DFT results

HfZrO4 in #7, Al replacing Zr paired with N replacing O, polar orthorhombic phase, Hf and Zr in alternate (001) planes, charge -1, spin 1/2, on the O site with 1 Hf and 2 Zr at a mean 2.11 Å, about C1 symmetry, nucleus: O with 2 Zr at 2.02 to 2.20 Å and 1 Hf at 2.12 Å, 2.7 Å from the atom with the most spin; HSE06; isotropic ¹⁷O hyperfine coupling a -13.5 MHz; axial ¹⁷O hyperfine coupling b (A∥ = a + 2b) -7.00 MHz; quadrupole coupling eQVzz/h of ¹⁷O 1.50 MHz; field-gradient asymmetry η 0.63; net spin on the atom (in its Voronoi cell) 0.041 electrons; net s spin on the atom (in its PAW sphere) 0.002 electrons
rutile GeO2 in P42/mnm, Al on Ge's site, net spin 1 μB at charge 0 and 0 μB at charge -1; HISS (remark: such values missed their lab check); effective phonon energy (charge 0, along the 0/-1 configuration coordinate) 41 meV; relaxation energy (charge -1, from the geometry of charge 0) 1.60 eV; Huang Rhys factor (charge -1, from the geometry of charge 0) 32; effective phonon energy (charge -1, along the 0/-1 configuration coordinate) 45 meV; emission width at 0 K (electron capture at charge 0) 0.67 eV